Computed values

compound & system & theory & remark & integrated s spin density within the atom's PAW sphere [electrons] & spin-up minus spin-down p occupancy of the atom's PAW sphere [electrons] & d-projected spin population within the atomic PAW sphere [electrons] \\
\hline
amorphous form of Ga$_{2}$O$_{3}$ & Ga atom (neighbours O at 1.82, 1.90, 1.92 and 1.96 Å; H at 1.75 Å; nearest metal Ga at 2.86 Å; 1.75 Å from the defect) at interstitial H (charge 0; as H on metal; nearest metals Ga at 1.8 Å, Ga at 2.2 Å, Ga at 2.6 Å, Ga at 2.8 Å and Ga at 3.4 Å) & HSE06 on r2SCAN geometries & a learned potential made the glass; this form is never the stable one in HSE06 & -0.011 & 0.010 & 0.026 \\
a-InGaZnO$_{4}$ (cooling rate 270 K/ps) & In atom (neighbours O at 2.06, 2.10, 2.15, 2.19 and 2.21 Å; nearest metal Ga at 2.99 Å; 2.48 Å from the defect) at an O vacancy (charge +1; the missing O was bonded to 1 In, 1 Ga and 1 Zn; nearest metals Zn at 1.7 Å, Ga at 2.1 Å, In at 2.5 Å, Ga at 3.2 Å and Ga at 3.5 Å) & HSE06 on r2SCAN geometries & a learned potential made the glass; this form is never the stable one in HSE06 & 0.003 & 0.006 & 0.006 \\